Calculated properties

compound; case; method; remark; result
hydroxylated α-Al2O3(0001) surface with 15.3 bridging OH groups per nm²; "band of the bend of OH bonded to two Al (the highest in wavenumber of 3 such; 3 modes per cell) at the reacting site before the step O-H* + Si(nPr)Cl3 → O-Si(nPr)Cl2* + HCl, cell area 1.4 nm²"; DFT-PBEsol; not checked against measurements; integrated IR absorption intensity per cell, polarised along the surface normal 26 km/mol
YF3(010) surface; reaction YI* + F* + HI(g) → YI2* + HF(g) at a top Y atom (originally bonded to 8 F), 1.66 nm² surface cell; ωB97M-V//r²SCAN+rVV10; not checked against measurements; ligand uptake energy (negative = exothermic) 0.12 eV
W6 cluster adsorbed on the clean (001) surface of monoclinic WO3; minimum-energy configuration found, non-reacted with the surface; r²SCAN+rVV10; "this method missed its lab check; rests on an intact structure that is metastable against reacting with the surface"; "per-atom energy with the bulk metal as zero 2.25 eV; binding energy per atom relative to free atoms (positive = bound) 6.10 eV; energy to split into supported clusters of 3 and 3 atoms 0.63 eV"
BPSG oxide with atomic ratios B/Si = 3/14 and P/Si = 2/14 (simulation cell Si28B6P4O75); reaction Si-O + H2S → Si-SH + H-O of one molecule with one Si-O bond, lowest-lying among such bonds considered; r²SCAN on r²SCAN+rVV10 geometries; "the same calculation in r2SCAN+rVV10 missed its lab check on reaction energies; the glass is a bond-switching model"; energy of reaction from the separated gas molecule and glass, negative when energetically favored 0.40 eV
MoBr4* → MoBr3* + Br* on Mo(110) already carrying 10.7 × 10¹⁴ CO/cm²; surface cell area 1.12 nm²; RPBE//rev-vdW-DF2; "it may split as it lands; a ligand has nearly left the adsorbed molecule; the reactant is unbound in this method, so this means little"; activation energy from the adsorbed reactant 0.36 eV
Si–N bond cleavage in water of the SiON model cluster Si(OSiH3)(NH2)2–NHSiH3 by OH⁻ accompanied by N(CH3)4⁺; 3 additional explicit water molecules, 1 M preassociated etchant, associative pathway; PBE0-D3(BJ)/SMD//B3LYP-D4; this method missed its lab check; "ΔG(separated reactants → reactant complex) at 25 °C 20.5 kJ mol⁻¹; ΔG‡(TS1) vs. separated reactants (Si–O formation, 25 °C) 49.8 kJ mol⁻¹; ΔG(INT1, adduct) at 25 °C relative to separated reactants 10.1 kJ mol⁻¹; relative free energy of the second transition structure (H transfer) at 25 °C, with the sum of the isolated reactants set to zero 47.1 kJ mol⁻¹; ΔG of the second intermediate vs. separated reactants (adduct, 25 °C) 47.3 kJ mol⁻¹; ΔG(separated reactants → Si-N cleavage TS3) at 25 °C 55.7 kJ mol⁻¹"
bare Ta(110) slab; "surface Ta atom (bonded to 10 Ta, and to F of the adsorbate; 0.1 Å above the adsorbate-free surface's top heavy atom; one of 5 alike) beside reacted NF3 (split into N (on Ta) and 3 × F (on Ta)), adsorbed at a surface density of 0.81 × 10¹⁴ per cm²"; PBEsol ΔSCF on r²SCAN+rVV10 geometries; "its lab check passed, but had no case like this; other products may be lower"; "binding energy of the Ta 4f7/2 photoemission line (zero at the Fermi level, calibrated using one measured line) 22.22 eV; binding energy offset of the tantalum 4f7/2 photoemission peak from the substrate's own peak 0.65 eV"
V_Si near the SiO2/Si0.25Ge0.75(001) interface (Si0.25Ge0.75 strain-relaxed); at a depth of 0.2 Å in amorphous SiO2 from interface 1, with 2 O and 2 Si nearest neighbors; DFT-r2SCAN; "one site in one model; shallow levels aren't counted"; stable charge state across the Si0.25Ge0.75 band gap 0.00 e